Within rev-vdW-DF2, CH$_{2}$OH* → CH$_{2}$* + OH* on Al/Ru-terminated RuAl(110) is found to have a r(C···O) of the scissile bond in the transition structure of 1.87 Å, a TS imaginary mode frequency with a frozen slab (absolute value) of 352 1/cm, a net Bader charge of the adsorbate at the transition state of -0.82 e and a ΔE$_{ZPE}$‡ for the forward reaction of -0.08 eV.

SiH$_{3}$SiH$_{2}$ on ruthenium(10$\bar{1}$5) with a Me-amd precoverage of 2.4 per nm² (1.69 nm² cell, Me-amd: N,N'-dimethylacetamidinate) was studied in r²SCAN+rVV10//rev-vdW-DF2 (remark: the same calculation in rev-vdW-DF2 missed its lab check on clean surfaces; an adsorbate has partly split; an adsorbed state may be short-lived), where its formation energy with SiH$_{4}$(g) and H$_{2}$(g) as reference states equals -4.47 eV.

The Ta$_{\mathrm{i}}$ defect in β-silicon nitride (space group P6$_{3}$/m, No. 176) (spin state with total moment 2 μB for defect charge +3 and 3 μB for defect charge +2) was studied in HSE06 (remark: such values missed their lab check), where its FWHM at 0 K of the luminescence from electron capture by a centre of charge +3 equals 0.50 eV.

A C atom (in C9H21O3Ti; bonded to H, O and 2 C; C-O 1.44 Å, C-C 1.51 to 1.52 Å; one of 2 alike) of the adsorbed product of the step Ti(OiPr)4 → Ti(OiPr)3* + OiPr* on bare wurtzite ZnO(10-10) (coverage 0.75 per nm²) was studied in r²SCAN on r²SCAN+rVV10 geometries (remark: the product may have lower forms), where its ground-state q$_{Bader}$(C) equals 0.50 e, its Bader charge on C in the core-hole state, including the charge of the hole equals -0.59 e, its ΔN$_{Bader}$ of the adsorbate (core-hole state minus ground state, overestimates charge transfer) equals 0.19 and its spread of the C 1s initial-state shifts across like atoms (highest minus lowest) equals 0.20 eV.

a free-standing (112) film of 8 cation layers cut from tetragonal (P42/nmc) Hf0.5Zr0.5O2 (indexed on a 3.6 × 3.6 × 5.2 Å cell, Hf and Zr in alternate planes, at -1.5% biaxial strain, bare) was studied in one-shot HSE06 on r²SCAN+rVV10 orbitals and geometries (remark: this method missed its lab check; the k-mesh can miss a band edge), where its ionization energy from the bulk VBM averaged over both surfaces equals 8.02 eV.

The Rh$_{\mathrm{Si}}$ defect in tetragonal zirconium silicate (ZrSiO$_{4}$) (space group I4$_{1}$/amd, No. 141) was studied in HSE06, where its Rh–O nearest-neighbour bond length for charge +2 equals 1.74 Å, its off-centre displacement of the Rh atom at charge +2 equals 0.30 Å, its Rh–O nearest-neighbour bond length for charge +1 equals 1.78 Å, its off-centre displacement of the Rh atom at charge +1 equals 0.00 Å, its Rh–O nearest-neighbour bond length for charge 0 equals 1.84 Å and its off-centre displacement of the Rh atom at charge 0 equals 0.01 Å.

C on O's site in HfO2 (space group Pca21) (on the O site with 3 Hf neighbours at a mean 2.10 Å, net spin 0 μB at charge 0 and 1 μB at charge -1, in a metastable form at charge -1) was studied in HSE06 (remark: a lower electronic state was found; one vibration describes it poorly; such values missed their lab check), where its Huang–Rhys factor for lattice relaxation after the charge-state change -1 → 0, evaluated in charge state 0 equals 25, its effective phonon energy ħΩ in charge state 0, along the 0/-1 configuration coordinate equals 48 meV, its effective phonon energy ħΩ in charge state -1, along the 0/-1 configuration coordinate equals 33 meV and its emission FWHM at 0 K for hole capture in charge state -1 equals 0.39 eV.

Within HSE06-D3(BJ)//r²SCAN+rVV10 with a ωB97M-V cluster correction, the etch step (*O)SiF3 + HF(g) → *OH + SiF4(g) (HF breaking the last Si-O back bond, with a neighbouring group of the surface as the proton's relay; once the site has reacted with 2 HF) on α-quartz SiO$_{2}$(10$\bar{1}$0) with 7.6 vicinal silanols per nm² (cell area 1.31 nm²) (remark: not checked against measurements; other bonds change too) is found to have an energy of the separated products relative to the separated reactants of 0.02 eV and a final-state energy relative to the separated reactants (products still adsorbed) of -0.31 eV.

Within r²SCAN with a full core hole, an O atom (neighbours Ga at 1.79 Å (which has 4 O), Ga at 1.84 Å (5 O), Ga at 2.08 Å (6 O)) in amorphous In-Ga-Zn oxide (In:Ga:Zn = 1:4:1) (defect-free, quenched sample 1, 1 eV broadening, energy scale calibrated to ZnO's measured peak) (remark: not checked against measurements; a learned potential made the glass) is found to have a X-ray absorption cross-section σ at O K-edge peak 1 of 2 of 1.03 Mb and a maximum cross-section σ$_{max}$ of O K-edge absorption peak 2 of 2 of 1.05 Mb.

Within LDA, HfO$_{2}$ (polar orthorhombic, No. 29) doped with Sc and Mo on 6.25% and 3.12% of the cation sites respectively (mechanically free, single Hf$_{29}$Sc$_{2}$MoO$_{64}$ SQS, monodomain, long axis as 1, polarization as 3, sign of P taken from the fluorite reference) (remark: not checked against measurements) is found to have a piezoelectric coefficient d$_{33}$ of -2.5 pm/V, a piezoelectric coefficient d$_{31}$ of -2.3 pm/V, a piezoelectric coefficient d$_{32}$ of -1.9 pm/V, a piezoelectric coefficient d$_{15}$ of -2.2 pm/V, a piezoelectric coefficient d$_{24}$ of 7.9 pm/V and an effective d33,f of a film clamped by its substrate, along c of -3.88 pm/V.

The Ir$_{\mathrm{Au}}$ defect in cubic gold (Au) (space group Fm$\bar{3}$m, No. 225) was studied in PBEsol on r²SCAN geometries (remark: not checked against measurements), where its heat of solution of Ir from bulk iridium equals 1.18 eV.

Within TASK on r²SCAN geometries, cubic BN (F-43m) with S at 6.25% of the N positions and a dopant density of 5.3 × 10²¹ /cm³ (non-SOC calculation, ordered array of neutral impurities, host at its undoped r2SCAN lattice constants) (remark: not checked against measurements) is found to have a conduction band edge shift ΔE$_{c}$ on doping (lowest split level) of -0.640 eV, a spectral weight carried by the lowest level arising from the conduction-band-edge splitting of 32 %, a shift of the second-lowest split CBM level upon doping of -0.436 eV and a spectral weight of the second-lowest level of the split conduction band edge of 66 %.

Within r²SCAN+rVV10 on r²SCAN geometries, an added Mo atom in a-MgAl$_{2}$O$_{4}$ (defect charge +1, E$_{F}$ at mid-gap, mean over cells (lowest-energy site in each)) (remark: not checked against measurements; a learned potential made the glass) is found to have an insertion energy relative to bulk Mo of 3.81 eV and a solution energy relative to an isolated Mo atom of -2.18 eV.

Within r2SCAN, the Cd$_{\mathrm{Ga}}$ defect in wurtzite gallium nitride (q = -1) is found to have an average partial charge from Bader analysis of 4 nitrogen atoms 2.2 Å away from the defect center of -1.59 e and an average partial charge from Bader analysis of 11 gallium atoms 3.2 Å away from the defect center of 1.61 e.

The removal of one surface atom as H2O(g) on reconstructed hydroxylated hexagonal La$_{2}$O$_{3}$(0001) with OH groups after adsorption of 3.3 HF/nm² (1.20 nm² supercell) was studied in r²SCAN+rVV10 (remark: not checked against measurements; a rebuilt layer, which a real surface needn't reach; an upper bound), where its energy required for removal at the least strongly held site found, any ligands being taken from the surface equals 1.58 eV.

Within r²SCAN + harmonic transition-state theory, interstitial sulfur diffusion in orthorhombic iridium monosilicide (IrSi) (space group Pnma, No. 62) (via kick-out of Si by S, along [010], the slowest diffusion direction) (remark: not checked against measurements; one saddle of the network is mostly a move of host atoms, with an assumed prefactor; most of the impurity would be trapped at vacancies, so a measured diffusivity would be lower) is found to have a log₁₀[D(100 °C)/(m² s⁻¹)] of -31.6, a log₁₀[D(400 °C)/(m² s⁻¹)] of -20.4, a log₁₀[D(800 °C)/(m² s⁻¹)] of -15.2, an apparent activation energy of the diffusion coefficient at 400 °C of 1.86 eV and a base-10 logarithm of the Arrhenius prefactor for diffusion in m²/s at 400 °C of -6.4.

P migration by the interstitial mechanism in TiSi (space group Pnma) (at the highest saddle for diffusion along [010], P next to 2 Ti and 2 Si) was studied in r2SCAN, where its lower local-mode energy ħω_⊥ of phosphorus transverse to the path (frozen host) equals 41 meV and its higher P vibrational frequency ħω normal to the jump path in a rigid host lattice equals 75 meV.

An O atom (bonded to 1 In and 3 Zn; 3.19 Å from the defect) at an O vacancy holding one H (charge +1; as H on metal; the missing O was bonded to 5 Zn; nearest metals Zn at 1.9 Å, Zn at 2.0 Å, Zn at 2.1 Å, Zn at 2.4 Å and Zn at 2.5 Å) in amorphous In-Zn oxide (In:Zn = 1:2) was studied in HSE06 on r²SCAN geometries (remark: such values missed their lab check; a learned potential made the glass), where its ¹⁷O quadrupolar coupling constant C_Q equals 1.62 MHz.

An O atom (bonded to 3 In; 3.92 Å from the defect) at an O vacancy holding one H (charge +1; as H on metal; the missing O was bonded to 2 In and 1 Ga; nearest metals Ga at 1.9 Å, In at 2.3 Å, In at 2.6 Å, In at 3.2 Å and In at 3.4 Å) in amorphous InGaO_x (In/Ga = 2/1) was studied in HSE06 on r²SCAN geometries (remark: such values missed their lab check; a learned potential made the glass), where its ¹⁷O quadrupolar coupling constant C_Q equals 6.07 MHz.

InN:Si (P6₃mc) with [Si] = 4.5×10²⁰ cm⁻³ (1.39% of In sites) (non-SOC calculation, ordered array of neutral impurities, host at its undoped r2SCAN lattice constants) was studied in TASK on r²SCAN geometries (remark: not checked against measurements), where its electron–dopant coupling strength (RMS matrix element × cell volume, Δk = 0.37 Å⁻¹, 0.90 eV from the CB edge) equals 17 eV Å³.

Within HSE06, F interstitial near the amorphous Al$_{2}$O$_{3}$/amorphous InGaZnO$_{4}$ interface (6.3 Å past interface 2 into the amorphous InGaZnO$_{4}$, for q = +1 bound to 2 In, for q = -1 bound to 2 In + 1 Zn) (remark: one site in one model; includes a wider rearrangement of the stack; involves a charge at which the stack's own anions bond to each other; the defect moves or rebonds away from this site; not converged with the cell's size; its depth differs with its charge; this method missed its lab check) is found to have a thermodynamic charge-state transition energy (+1/-1) measured from the valence band top of amorphous InGaZnO$_{4}$ of 1.38 eV, an E$_{CBM}$(a-InGaZnO$_{4}$) − ε(+1/-1) of 1.25 eV, a thermodynamic charge-state transition energy (+1/-1) measured from the valence band top of amorphous Al$_{2}$O$_{3}$ of 1.31 eV and an E$_{CBM}$(a-Al$_{2}$O$_{3}$) − ε(+1/-1) of 4.13 eV.

A vanadium-for-aluminum substitution in rhombohedral lanthanum aluminate (spin state with total moment 0 μB for defect charge +2 and 1 μB for defect charge +1) was studied in HISS (remark: this method missed its lab check), where its (2+/+) CTL above the VBM equals 1.57 eV and its (2+/+) CTL below the CBM equals 4.59 eV.

Ag on Ta's site in ferroelectric LiTaO3 (space group R3c) (with the pure elements as reservoirs) was studied in r²SCAN with HSE06 band edges (remark: not checked against measurements), where its defect formation energy at mid-gap equals 12.08 eV and its equilibrium charge state for a mid-gap Fermi level equals -2 e.

the reaction 1/2 [Cu(Me-amd)]2(g) + 1/2 AlI3(g) → Cu(s) + 1/2 AlI(g) + CH3CHNCH3(g) + HCN(g) + HI(g) (Me-amd: N,N'-dimethylacetamidinate) was studied in ωB97M-V with measured sublimation enthalpies (remark: this method missed its lab check), where its reaction enthalpy at 298 K equals 2.70 eV.